compound & symmetry & case & method & remark & result \\
\hline
In8As3Sb5 & P-1 & - & PBEsol & - & density of states within about 0.4 eV of the Fermi level 0.542 states/eV per atom; shear modulus (Hill average) 16.50 GPa; Young's modulus (Hill average) 45.32 GPa; Poisson's ratio (Hill average) 0.373 \\
Cu1 Ge2 Sr1 Zn1 & #129 & (100) surface, 6.4 Å slab & r2SCAN & doubtful & density of states within about 0.2 eV of the Fermi level 0.424 states/eV per atom \\
Ge4 Ir3 Pt1 & #6 & - & r2SCAN+D3(BJ) & - & density of states within about 0.4 eV of the Fermi level 0.349 states/eV per atom \\
Nb1 Si4 Ti1 & #12 & (100) surface, 13.6 Å slab & PET-OMAD-S (machine-learned potential) & - & surface energy 1.46 J/m² \\
C4 Mo2 Si1 Ti1 & #156 & - & HSE06 & - & density of states within about 0.4 eV of the Fermi level 0.205 states/eV per atom \\
N2 Nb1 Zr1 & #186 & neutral interstitial H (H$_{\mathrm{i}}$), periodic cell with 32 atoms & HSEsol & - & density of states within about 0.4 eV of the Fermi level 0.279 states/eV per atom \\
Pd1 Ti5 & #123 & - & MS1 & - & density of states within about 0.2 eV of the Fermi level 1.156 states/eV per atom \\
Fe3Co2Pd & P4/mmm & (101) surface, 10.4 Å film & PBEsol & - & net moment 2.04 μB per atom \\